Calculated properties

1. Cu2GeTeSe2 [Cmc21]: GGA-PBEsol mixing enthalpy with respect to Cmc21 Cu₂GeSe₃ and Cmc21 Cu₂GeTe₃ 2.161 meV atom⁻¹